Q: What does DFT-PBEsol give for a (11-20)-oriented surface of rhombohedral TiCoAl2 (#160) (7.1 Å film)?
A: The surface energy σ is 1.50 J m⁻².

Task: estimate the WC result for a (100)-oriented surface of monoclinic TaNb6Mo2 (#12) (9.7 Å film) (remark: doubtful: it includes the strain energy of another functional's geometry).
Answer: surface energy σ 3.16 J m⁻²

Task: estimate the r2SCAN+D4 result for a (010)-oriented surface of monoclinic K2HSBr (#11) (14.4 Å film).
Answer: surface energy σ 0.28 J m⁻²

Q: What does MACE-MPA-0 (machine-learned potential) give for a (11-20)-oriented surface of hexagonal CaNi2Ga (#194) (10.2 Å film)?
A: The surface energy σ is 1.16 J m⁻².